the aqueous oxidation of the Si-H bond of Si(OSiH3)3-H (a cluster model of silicon's native oxide) by ClO⁻, 3 further explicit waters, etchant at 1 mol/L, multistep oxidation | PBE0-D3(BJ)/SMD//B3LYP-D4 (remark: this method missed its lab check) | free energy of the pre-reaction complex with respect to the isolated reactants at 25 °C 42.5 kJ mol⁻¹ | activation free energy from the separated reactants to the first transition state (Si–O bond formation) at 25 °C 48.2 kJ mol⁻¹ | Gibbs energy of the addition intermediate at 25 °C measured from the isolated reactants 36.9 kJ mol⁻¹ | Gibbs energy of the second transition state relative to the separated reactants (H-O forms, Si-H breaks and O-Cl breaks, 25 °C) 58.3 kJ/mol | free energy of the product complex with respect to the isolated reactants at 25 °C -399.4 kJ mol⁻¹
Ge-Si bond oxidation in SiGe (modeled as a Ge(SiH3)F2-SiH3 cluster) by peracetic acid (PAA) in aqueous solution, 3 additional explicit water molecules, 1 M etchant, stepwise oxidation | PBE0-D3(BJ)/SMD//B3LYP-D4 (remark: this method missed its lab check) | free energy of the pre-reaction complex with respect to the isolated reactants at 25 °C 23.4 kJ mol⁻¹ | G(TS1) − G(separated reactants) for Si–O bond formation with H transfer at 25 °C 47.4 kJ mol⁻¹ | Gibbs free energy of the first intermediate (bond intact) relative to the separated reactants at 25 °C 37.3 kJ mol⁻¹ | Gibbs free energy of the second intermediate (bond cleaved, nothing in its place) relative to the separated reactants at 25 °C 41.2 kJ mol⁻¹ | Gibbs energy of the third transition state relative to the separated reactants (Ge-O forms, O-O breaks and H transfer, 25 °C) 62.4 kJ/mol | free energy of the product complex with respect to the isolated reactants at 25 °C -410.6 kJ mol⁻¹
aqueous-phase oxidation of Ga(OH)2(H2O)-AsH2 (a model cluster for GaAs) with Cl2 at the Ga-As bond, 3 further explicit waters, etchant at 1 mol/L | LC-ωPBE-D3(BJ)/SMD//B3LYP-D4 (remark: this method missed its lab check; includes the metal's uptake of water; the metal may hold too few waters) | free energy of the pre-reaction complex with respect to the isolated reactants at 25 °C 9.4 kJ mol⁻¹ | free energy of the product complex with respect to the isolated reactants at 25 °C -312.1 kJ mol⁻¹
NH4⁺-assisted cleavage by F⁻ of the Si–O bond in a Si(OSiH3)3-OH cluster representing SiO2 in water, 3 additional explicit water molecules, 1 M preassociated etchant, associative pathway | ωB97M-V/C-PCM//B3LYP-D4 (remark: this method missed its lab check) | free energy of the pre-reaction complex with respect to the isolated reactants at 25 °C 13.6 kJ mol⁻¹ | activation free energy from the separated reactants to the first transition state (Si–F bond formation) at 25 °C 40.7 kJ mol⁻¹ | Gibbs free energy of the first intermediate (adduct) relative to the separated reactants at 25 °C 22.4 kJ mol⁻¹ | ΔG(IM2) relative to isolated reactants (adduct, T = 25 °C) 49.0 kJ mol⁻¹ | ΔG(TS3, Si–O cleavage) vs. separated reactants at 25 °C 62.1 kJ mol⁻¹ | free energy of the product complex with respect to the isolated reactants at 25 °C 23.4 kJ mol⁻¹
aqueous cleavage of the Si-O bond of Si(OH)2(O⁻)-OSiH3 (a cluster model of SiO2 in an alkali) by HF, 3 added explicit waters, c(etchant) = 1 mol/L, along the associative path | ωB97M-V/SMD//B3LYP-D4 (remark: this method missed its lab check) | free energy of the pre-reaction complex with respect to the isolated reactants at 25 °C -45.9 kJ mol⁻¹ | activation free energy from the separated reactants to the first transition state (Si–F bond formation) at 25 °C -28.1 kJ mol⁻¹ | Gibbs energy of the addition intermediate at 25 °C measured from the isolated reactants -37.2 kJ mol⁻¹ | relative free energy of TS2 at 25 °C (Si-O cleavage, separated reactants taken as zero) -2.1 kJ mol⁻¹ | free energy of the product complex with respect to the isolated reactants at 25 °C -33.8 kJ mol⁻¹
reaction of HCl with InCl2(H2O)–AsH2 (model compound for InAs) that cleaves the In–As linkage in aqueous solution, reactants plus 3 explicit H2O, preformed etchant complex conc. 1 M, incoming group attaches to the metal first | PBE0-D3(BJ)/SMD//B3LYP-D4 (remark: this method missed its lab check; includes the metal's uptake of water; the metal may hold too few waters) | free energy of the pre-reaction complex with respect to the isolated reactants at 25 °C 7.1 kJ mol⁻¹ | activation free energy from the separated reactants to the first transition state (In–Cl bond formation) at 25 °C 25.2 kJ mol⁻¹ | Gibbs free energy of the first intermediate (bond intact, new non-water ligand on the metal) relative to the separated reactants at 25 °C -21.0 kJ mol⁻¹ | Gibbs free energy change from the isolated reactants to the second transition state (hydrogen transfer) at 25 °C 25.5 kJ mol⁻¹ | ΔG of the second intermediate vs. separated reactants (bond intact, new ligand other than H2O on the metal, 25 °C) 2.3 kJ mol⁻¹ | free energy of the product complex with respect to the isolated reactants at 25 °C 15.5 kJ mol⁻¹
H3O⁺-promoted hydrolysis of the Si–N bond of the Si3N4 model cluster Si(NHSiH3)2(NH2)-NHSiH3 in water, 3 added explicit waters, c(etchant) = 1 mol/L, along the associative path | PBE0-D3(BJ)/SMD//B3LYP-D4 (remark: this method missed its lab check) | free energy of the pre-reaction complex with respect to the isolated reactants at 25 °C -20.1 kJ mol⁻¹ | Gibbs free energy of the first intermediate (adduct) relative to the separated reactants at 25 °C 0.1 kJ mol⁻¹ | ΔG(IM2) relative to isolated reactants (adduct, T = 25 °C) 12.6 kJ mol⁻¹ | free energy of the third activated complex (H transfer) relative to the sum of the individual reactant free energies at 25 °C 8.9 kJ mol⁻¹ | relative Gibbs energy of intermediate 3 (adduct, 25 °C, separated reactants = 0) -22.8 kJ mol⁻¹ | free energy of the Si–N bond-breaking transition state TS4 relative to the isolated reactants at 25 °C -13.6 kJ mol⁻¹
aqueous cleavage of the Si-O bond of SiF2-O in the ring SiF2O(SiH2O) (a cluster model of strained SiO2) by water, associative mechanism, in pure water, 3 extra water molecules treated explicitly | PBE0-D3(BJ)/SMD//B3LYP-D4 (remark: this method missed its lab check) | free energy of the pre-reaction complex with respect to the isolated reactants at 25 °C 23.9 kJ mol⁻¹ | Gibbs free energy of the first intermediate (adduct) relative to the separated reactants at 25 °C -35.7 kJ mol⁻¹ | ΔG(IM2) relative to isolated reactants (adduct, T = 25 °C) -42.8 kJ mol⁻¹ | free energy of the product complex with respect to the isolated reactants at 25 °C -114.2 kJ mol⁻¹
aqueous TiF3-OTi(OH)3 + HF + H3O⁺ reaction (Ti–O cleavage, TiO2 cluster model), reactants plus 3 explicit H2O, preformed etchant complex conc. 1 M, incoming group attaches to the metal first | ωB97M-V/C-PCM//B3LYP-D4 (remark: this method missed its lab check; includes the metal's uptake of water; the metal may hold too few waters; forms with a further bridge, which can be much lower, were left out) | free energy of the pre-reaction complex with respect to the isolated reactants at 25 °C -46.0 kJ mol⁻¹ | G(TS1) − G(separated reactants) for Ti–F bond formation with H transfer at 25 °C -38.0 kJ mol⁻¹ | ΔG(separated reactants → intermediate) at 25 °C, with the bond still intact and a new ligand other than water on the metal -87.5 kJ mol⁻¹ | relative free energy of TS2 at 25 °C (Ti-O cleavage, separated reactants taken as zero) -43.2 kJ mol⁻¹ | free energy of the product complex with respect to the isolated reactants at 25 °C -54.4 kJ mol⁻¹
reaction of NH3 with Si(OSiH3)2F–OSiH3 (model compound for SiO2) that cleaves the Si–O linkage in aqueous solution, 3 added explicit waters, c(etchant) = 1 mol/L, along the associative path | ωB97M-V/SMD//B3LYP-D4 (remark: this method missed its lab check) | free energy of the pre-reaction complex with respect to the isolated reactants at 25 °C 32.3 kJ mol⁻¹ | activation free energy from the separated reactants to the first transition state (Si–N bond formation) at 25 °C 56.5 kJ mol⁻¹ | Gibbs free energy of the first intermediate (adduct) relative to the separated reactants at 25 °C 25.8 kJ mol⁻¹ | relative free energy of TS2 at 25 °C (Si-O bond formation, separated reactants taken as zero) 57.6 kJ mol⁻¹ | ΔG(IM2) relative to isolated reactants (adduct, T = 25 °C) 43.5 kJ mol⁻¹ | free energy of the third transition state (3 hydrogen transfers) relative to the isolated reactants at 25 °C 78.5 kJ mol⁻¹
aqueous cleavage of the Al-F bond of [AlF(H2O)4-F]⁺ by F⁻, explicit solvation by 3 further H2O, 1 mol dm⁻³ etchant, mechanism in which the metal first coordinates the new ligand | ωB97M-V/C-PCM//B3LYP-D4 (remark: this method missed its lab check) | free energy of the pre-reaction complex with respect to the isolated reactants at 25 °C -32.2 kJ mol⁻¹ | activation free energy from the separated reactants to the first transition state (Al–F bond formation) at 25 °C 9.6 kJ mol⁻¹ | ΔG(separated reactants → intermediate) at 25 °C, with the bond still intact and a new ligand other than water on the metal -61.0 kJ mol⁻¹ | relative free energy of TS2 at 25 °C (Al-F cleavage, separated reactants taken as zero) 9.9 kJ mol⁻¹ | free energy of the product complex with respect to the isolated reactants at 25 °C -34.3 kJ mol⁻¹
aqueous cleavage of the Ga-O bond of Ga(OH)2(H2O)-OSi(OH)3 (a cluster model of a silicate of Ga) by acid hydrolysis with H3O⁺, extra explicit H2O: 3, etchant: 1 mol/L, reaction type: hydrolysis | ωB97M-V/C-PCM//B3LYP-D4 (remark: this method missed its lab check; includes the metal's uptake of water; the metal may hold too few waters; forms with a further bridge, which can be much lower, were left out) | free energy of the pre-reaction complex with respect to the isolated reactants at 25 °C -5.8 kJ mol⁻¹ | Gibbs free energy of activation for Ga–O bond cleavage at 25 °C relative to the separated reactants 15.9 kJ mol⁻¹ | free energy of the product complex with respect to the isolated reactants at 25 °C 9.3 kJ mol⁻¹
Ge-O scission by HF (aqueous, Ge cluster model Ge(GeH3)3-OH), extra explicit H2O: 3, etchant: 1 mol/L, pathway: direct, no adduct | ωB97M-V/C-PCM//B3LYP-D4 (remark: this method missed its lab check) | free energy of the pre-reaction complex with respect to the isolated reactants at 25 °C 17.8 kJ mol⁻¹ | transition-state free energy at 25 °C for germanium–fluorine bond formation, germanium–oxygen bond cleavage and 4 hydrogen transfers, referenced to infinitely separated reactants 83.6 kJ mol⁻¹ | free energy of the product complex with respect to the isolated reactants at 25 °C 6.5 kJ mol⁻¹
aqueous Si–N bond cleavage in Si(NHSiH3)3-NH2 (Si3N4 cluster model) by H2O with the assistance of H3PO4, 3 added explicit waters, c(etchant) = 1 mol/L, along the associative path | ωB97M-V/SMD//B3LYP-D4 (remark: this method missed its lab check) | free energy of the pre-reaction complex with respect to the isolated reactants at 25 °C -4.9 kJ mol⁻¹ | activation free energy from the separated reactants to the first transition state (Si–O bond formation) at 25 °C 27.2 kJ mol⁻¹ | Gibbs free energy of the first intermediate (adduct) relative to the separated reactants at 25 °C -18.3 kJ mol⁻¹ | TS2 free energy vs. free reactants (2 H transfers, 25 °C) 11.1 kJ mol⁻¹ | ΔG(IM2) relative to isolated reactants (adduct, T = 25 °C) -27.5 kJ mol⁻¹ | relative Gibbs energy of the third transition state (Si-O bond formation, 25 °C, separated reactants = 0) 17.5 kJ mol⁻¹
aqueous cleavage of the Ge-N bond of Ge(OH)3-NHGeH3 (a cluster model of germanium oxynitride) by acid hydrolysis with H3O⁺, 3 added explicit waters, c(etchant) = 1 mol/L, along the associative path | PBE0-D3(BJ)/SMD//B3LYP-D4 (remark: this method missed its lab check) | free energy of the pre-reaction complex with respect to the isolated reactants at 25 °C -14.9 kJ mol⁻¹ | activation free energy from the separated reactants to the first transition state (Ge–O bond formation) at 25 °C 4.1 kJ mol⁻¹ | Gibbs free energy of the first intermediate (adduct) relative to the separated reactants at 25 °C -8.9 kJ mol⁻¹ | ΔG(IM2) relative to isolated reactants (adduct, T = 25 °C) 5.9 kJ mol⁻¹ | relative Gibbs energy of transition state 3 (Ge-N cleavage and 2 H transfers, separated reactants = 0, 25 °C) 28.6 kJ mol⁻¹ | free energy of the product complex with respect to the isolated reactants at 25 °C -43.6 kJ mol⁻¹
aqueous cleavage of the B-O bond of B(OH)2-OPO(OH)2 (a cluster model of borophosphosilicate glass) by water, associative mechanism, in pure water, 3 extra water molecules treated explicitly | ωB97M-V/C-PCM//B3LYP-D4 (remark: this method missed its lab check) | free energy of the pre-reaction complex with respect to the isolated reactants at 25 °C -9.8 kJ mol⁻¹ | activation free energy from the separated reactants to the first transition state (B–O bond formation) at 25 °C 16.9 kJ mol⁻¹ | Gibbs free energy of the first intermediate (adduct) relative to the separated reactants at 25 °C 10.1 kJ mol⁻¹ | ΔG(IM2) relative to isolated reactants (adduct, T = 25 °C) 10.6 kJ mol⁻¹ | ΔG(TS3, B–O cleavage) vs. separated reactants at 25 °C 8.9 kJ mol⁻¹ | free energy of the product complex with respect to the isolated reactants at 25 °C -25.1 kJ mol⁻¹
H3PO4 attack with Si–N bond breaking at the Si(OH)2-NH site of a Si(OH)2NH(SiH2NH)3 ring cluster representing silicon nitride in aqueous medium, 3 added explicit waters, c(etchant) = 1 mol/L, along the associative path | ωB97M-V/SMD//B3LYP-D4 (remark: this method missed its lab check) | free energy of the pre-reaction complex with respect to the isolated reactants at 25 °C 19.4 kJ mol⁻¹ | activation free energy from the separated reactants to the first transition state (Si–O bond formation) at 25 °C 38.4 kJ mol⁻¹ | Gibbs energy of the addition intermediate at 25 °C measured from the isolated reactants 6.2 kJ mol⁻¹ | relative free energy of TS2 at 25 °C (Si-N cleavage, separated reactants taken as zero) 21.6 kJ mol⁻¹ | free energy of the product complex with respect to the isolated reactants at 25 °C -38.5 kJ mol⁻¹
F⁻-induced Si–O bond scission in the SiO2 model cluster Si(OH)3-OSiH3 in water, 3 added explicit waters, c(etchant) = 1 mol/L, along the associative path | ωB97M-V/C-PCM//B3LYP-D4 (remark: this method missed its lab check) | free energy of the pre-reaction complex with respect to the isolated reactants at 25 °C 1.5 kJ mol⁻¹ | activation free energy from the separated reactants to the first transition state (Si–F bond formation) at 25 °C 31.1 kJ mol⁻¹ | Gibbs energy of the addition intermediate at 25 °C measured from the isolated reactants 18.5 kJ mol⁻¹ | relative free energy of TS2 at 25 °C (Si-O cleavage, separated reactants taken as zero) 52.3 kJ mol⁻¹ | free energy of the product complex with respect to the isolated reactants at 25 °C 17.1 kJ mol⁻¹
HF2⁻-induced splitting of NbO(OH)2-ONbO(OH)2 (Nb2O5 model cluster) at its Nb–O bond under aqueous conditions, explicit solvation by 3 further H2O, 1 mol dm⁻³ etchant, mechanism in which the metal first coordinates the new ligand | PBE0-D3(BJ)/SMD//B3LYP-D4 (remark: this method missed its lab check; includes the metal's uptake of water; the metal may hold too few waters; forms with a further bridge, which can be much lower, were left out) | free energy of the pre-reaction complex with respect to the isolated reactants at 25 °C -3.3 kJ mol⁻¹ | Gibbs free energy of the first intermediate (bond intact, new non-water ligand on the metal) relative to the separated reactants at 25 °C -39.6 kJ mol⁻¹ | relative free energy of TS2 at 25 °C (Nb-F bond formation, separated reactants taken as zero) -18.3 kJ mol⁻¹ | ΔG of the second intermediate vs. separated reactants (bond intact, new ligand other than H2O on the metal, 25 °C) -62.5 kJ mol⁻¹ | free energy of the third activated complex (H transfer) relative to the sum of the individual reactant free energies at 25 °C -30.6 kJ mol⁻¹ | third-intermediate free energy relative to infinitely separated reactants (non-water ligand added to the metal, bond still intact, T = 25 °C) -43.6 kJ mol⁻¹
reaction of HF with Si(OH)3–NHCH3 (model compound for SiCN) that cleaves the Si–N linkage in aqueous solution, 3 added explicit waters, c(etchant) = 1 mol/L, along the associative path | ωB97M-V/C-PCM//B3LYP-D4 (remark: this method missed its lab check) | free energy of the pre-reaction complex with respect to the isolated reactants at 25 °C -6.6 kJ mol⁻¹ | activation free energy from the separated reactants to the first transition state (Si–F bond formation) at 25 °C 1.6 kJ mol⁻¹ | Gibbs energy of the addition intermediate at 25 °C measured from the isolated reactants -50.5 kJ mol⁻¹ | relative free energy of TS2 at 25 °C (Si-N cleavage, separated reactants taken as zero) -30.3 kJ mol⁻¹ | free energy of the product complex with respect to the isolated reactants at 25 °C -61.1 kJ mol⁻¹
H3O⁺-promoted acid hydrolysis of the Si–N bond at the Si(OH)2-NH unit of the silicon nitride model ring Si(OH)2NH(SiH2NH) in water, 3 added explicit waters, c(etchant) = 1 mol/L, along the associative path | LC-ωPBE-D3(BJ)/SMD//B3LYP-D4 (remark: this method missed its lab check) | free energy of the pre-reaction complex with respect to the isolated reactants at 25 °C 1.8 kJ mol⁻¹ | activation free energy from the separated reactants to the first transition state (Si–O bond formation) at 25 °C 8.9 kJ mol⁻¹ | Gibbs free energy of the first intermediate (adduct) relative to the separated reactants at 25 °C -29.4 kJ mol⁻¹ | ΔG(IM2) relative to isolated reactants (adduct, T = 25 °C) -26.1 kJ mol⁻¹ | free energy of the product complex with respect to the isolated reactants at 25 °C -107.5 kJ mol⁻¹
HF2⁻-induced splitting of Hf(OH)3-OHf(OH)3 (HfO2 model cluster) at its Hf–O bond under aqueous conditions, explicit solvation by 3 further H2O, 1 mol dm⁻³ etchant, mechanism in which the metal first coordinates the new ligand | ωB97M-V/C-PCM//B3LYP-D4 (remark: this method missed its lab check; includes the metal's uptake of water; the metal may hold too few waters; forms with a further bridge, which can be much lower, were left out) | free energy of the pre-reaction complex with respect to the isolated reactants at 25 °C -75.7 kJ mol⁻¹ | activation free energy from the separated reactants to the first transition state (Hf–F bond formation) at 25 °C -72.9 kJ mol⁻¹ | Gibbs free energy of the first intermediate (bond intact, new non-water ligand on the metal) relative to the separated reactants at 25 °C -158.8 kJ mol⁻¹ | TS2 free energy vs. free reactants (2 H transfers, 25 °C) -120.6 kJ mol⁻¹ | ΔG of the second intermediate vs. separated reactants (bond intact, new ligand other than H2O on the metal, 25 °C) -150.1 kJ mol⁻¹ | relative Gibbs energy of the third transition state (Hf-F bond formation, 25 °C, separated reactants = 0) -131.1 kJ mol⁻¹
aqueous cleavage of the Si-P bond of SiH2(OH)-PH2 (a cluster model of phosphorus-doped silicon) by water, associative mechanism, in pure water, 3 extra water molecules treated explicitly | DLPNO-CCSD(T)/CBS//B3LYP-D4 plus ωB97M-V/SMD solvation (remark: this method missed its lab check) | free energy of the pre-reaction complex with respect to the isolated reactants at 25 °C 19.4 kJ mol⁻¹ | free energy of activation from the separated reactants to the first transition state at 25 °C (Si–O bond formation with 3 hydrogen transfers) 102.1 kJ mol⁻¹ | Gibbs energy of the addition intermediate at 25 °C measured from the isolated reactants 82.0 kJ mol⁻¹ | free energy of the second transition state (Si–P bond breaking and 3 hydrogen transfers) with respect to the isolated reactants at 25 °C 107.5 kJ mol⁻¹ | free energy of the product complex with respect to the isolated reactants at 25 °C -62.0 kJ mol⁻¹
the aqueous cleavage of the Sn-O bond of Sn(OH)3-OZn(OH)(H2O)2 (a cluster model of an oxide of In, Ga, Zn or Sn, such as IGZO or ITO) by HF2⁻, 3 further explicit waters, etchant at 1 mol/L, a path on which the metal first binds the new group | ωB97M-V/C-PCM//B3LYP-D4 (remark: this method missed its lab check; includes the metal's uptake of water; the metal may hold too few waters; forms with a further bridge, which can be much lower, were left out) | free energy of the pre-reaction complex with respect to the isolated reactants at 25 °C -84.5 kJ mol⁻¹ | activation free energy from the separated reactants to the first transition state (Sn–F bond formation) at 25 °C -74.9 kJ mol⁻¹ | Gibbs free energy of the first intermediate (bond intact, new non-water ligand on the metal) relative to the separated reactants at 25 °C -126.9 kJ mol⁻¹ | ΔG of the second intermediate vs. separated reactants (bond intact, new ligand other than H2O on the metal, 25 °C) -81.6 kJ mol⁻¹ | ΔG(TS3, Sn–O cleavage) vs. separated reactants at 25 °C -74.7 kJ mol⁻¹ | free energy of the product complex with respect to the isolated reactants at 25 °C -132.8 kJ mol⁻¹
aqueous cleavage of the Si-O bond of Si(CH3)3-OSiH3 (a cluster model of a low-k organosilicate) by HO2⁻ (keeping its O-O bond), 3 added explicit waters, c(etchant) = 1 mol/L, along the associative path | r²SCAN-D4/SMD//B3LYP-D4 (remark: this method missed its lab check) | free energy of the pre-reaction complex with respect to the isolated reactants at 25 °C 20.6 kJ mol⁻¹ | activation free energy from the separated reactants to the first transition state (Si–O bond formation) at 25 °C 55.9 kJ mol⁻¹ | Gibbs energy of the addition intermediate at 25 °C measured from the isolated reactants 52.3 kJ mol⁻¹ | relative free energy of TS2 at 25 °C (Si-O cleavage, separated reactants taken as zero) 62.5 kJ mol⁻¹ | free energy of the product complex with respect to the isolated reactants at 25 °C 7.3 kJ mol⁻¹
Ge–S bond scission in GeH2(OH)-SGeH3, a molecular model of GeS2, via acidic hydrolysis with H3O⁺ in water, extra explicit H2O: 3, etchant: 1 mol/L, pathway: direct, no adduct | ωB97M-V/SMD//B3LYP-D4 (remark: this method missed its lab check; probably too high, as the hydronium must stay beside the bond) | free energy of the pre-reaction complex with respect to the isolated reactants at 25 °C 28.8 kJ mol⁻¹ | transition-state free energy at 25 °C for germanium–oxygen bond formation, germanium–sulfur bond cleavage and 2 hydrogen transfers, referenced to infinitely separated reactants 104.6 kJ mol⁻¹ | free energy of the product complex with respect to the isolated reactants at 25 °C 52.4 kJ mol⁻¹
oxidative attack of aqueous HO2⁻ on the Ge–Si bond of the Ge(OH)2F–SiH3 cluster model of SiGe, 3 additional explicit water molecules, 1 M etchant, stepwise oxidation | PBE0-D3(BJ)/SMD//B3LYP-D4 (remark: this method missed its lab check) | free energy of the pre-reaction complex with respect to the isolated reactants at 25 °C -12.9 kJ mol⁻¹ | Gibbs free energy of the first intermediate (adduct) relative to the separated reactants at 25 °C -22.2 kJ mol⁻¹ | Gibbs energy of the second transition state relative to the separated reactants (Si-O forms and Ge-O breaks, 25 °C) 10.5 kJ/mol | Gibbs energy of the second intermediate relative to the separated reactants (with the bond whole, 25 °C) -4.6 kJ/mol | ΔG(TS3, Ge–Si cleavage) vs. separated reactants at 25 °C 0.8 kJ mol⁻¹ | Gibbs energy of the third intermediate relative to the separated reactants (with the bond broken and nothing in its place, 25 °C) -62.0 kJ/mol
the aqueous oxidation of the Ge-Si bond of GeH2(SiH3)-SiH3 (a cluster model of SiGe) by H2O2 with HF, 3 further explicit waters, etchant at 1 mol/L, its parts already together, one-step oxidation | ωB97M-V/C-PCM//B3LYP-D4 (remark: this method missed its lab check) | free energy of the pre-reaction complex with respect to the isolated reactants at 25 °C 34.8 kJ mol⁻¹ | Gibbs energy of the transition state relative to the separated reactants (Ge-O forms, Si-O forms, Ge-Si breaks, O-O breaks and 4 H transfers, 25 °C) 127.5 kJ/mol | free energy of the product complex with respect to the isolated reactants at 25 °C -394.8 kJ mol⁻¹
Si-N bond scission by aqueous H2SO4 in Si(OH)3-NHSiH3 (a model cluster for Si3N4), 3 additional explicit water molecules, 1 M preassociated etchant, associative pathway | PBE0-D3(BJ)/SMD//B3LYP-D4 (remark: this method missed its lab check) | free energy of the pre-reaction complex with respect to the isolated reactants at 25 °C -0.1 kJ mol⁻¹ | activation free energy from the separated reactants to the first transition state (Si–O bond formation) at 25 °C 28.8 kJ mol⁻¹ | Gibbs energy of the addition intermediate at 25 °C measured from the isolated reactants 1.3 kJ mol⁻¹ | relative free energy of TS2 at 25 °C (Si-N cleavage, separated reactants taken as zero) 22.1 kJ mol⁻¹ | free energy of the product complex with respect to the isolated reactants at 25 °C -42.6 kJ mol⁻¹
the aqueous cleavage of the Si-N bond of Si(NH2)2(OH)-NH2 (a cluster model of silicon nitride) by HF, 3 further explicit waters, etchant at 1 mol/L, associative path | ωB97M-V/SMD//B3LYP-D4 (remark: this method missed its lab check) | free energy of the pre-reaction complex with respect to the isolated reactants at 25 °C -9.8 kJ mol⁻¹ | activation free energy from the separated reactants to the first transition state (Si–F bond formation) at 25 °C 10.1 kJ mol⁻¹ | Gibbs free energy of the first intermediate (adduct) relative to the separated reactants at 25 °C -50.4 kJ mol⁻¹ | ΔG(IM2) relative to isolated reactants (adduct, T = 25 °C) -47.5 kJ mol⁻¹ | relative free energy of TS2 at 25 °C (Si-N cleavage, separated reactants taken as zero) -33.9 kJ mol⁻¹ | free energy of the product complex with respect to the isolated reactants at 25 °C -93.1 kJ mol⁻¹
scission by aqueous OH⁻ of the Zr–N bond in a Zr(OH)3-NHZr(OH)3 cluster modeling the oxidized surface of zirconium nitride, extra explicit H2O: 3, etchant: 1 mol/L, reaction type: hydrolysis | LC-ωPBE-D3(BJ)/SMD//B3LYP-D4 (remark: this method missed its lab check; includes the metal's uptake of water; the metal may hold too few waters; forms with a further bridge, which can be much lower, were left out) | free energy of the pre-reaction complex with respect to the isolated reactants at 25 °C -151.9 kJ mol⁻¹ | free energy of the product complex with respect to the isolated reactants at 25 °C -183.0 kJ mol⁻¹
hydrolysis of the Si–C bond of SiF3-CH3 (a low-k organosilicate cluster model) in aqueous solution, associative mechanism, in pure water, 4 extra water molecules treated explicitly | DLPNO-CCSD(T)/CBS//B3LYP-D4 plus ωB97M-V/SMD solvation (remark: this method missed its lab check) | free energy of the pre-reaction complex with respect to the isolated reactants at 25 °C 30.2 kJ mol⁻¹ | activation free energy from the separated reactants to the first transition state (Si–O bond formation) at 25 °C 48.2 kJ mol⁻¹ | Gibbs free energy of the first intermediate (adduct) relative to the separated reactants at 25 °C 38.3 kJ mol⁻¹ | Gibbs free energy change from the isolated reactants to the second transition state (hydrogen transfer) at 25 °C 45.5 kJ mol⁻¹ | ΔG(IM2) relative to isolated reactants (adduct, T = 25 °C) 48.0 kJ mol⁻¹ | Gibbs energy of the third transition state relative to the separated reactants (Si-C breaks and H transfer, 25 °C) 165.2 kJ/mol